{"formula": "lead tin sulfide (Pb6SnS7)", "sg": "#166", "xc": "AM05", "remark": "doubtful: it includes the strain energy of another functional's geometry", "formation energy [eV/atom]": -0.48}
{"formula": "AsGa5N2PSb", "sg": "#8", "xc": "SevenNet-l3i5 (machine-learned potential)", "bulk modulus [GPa]": 64}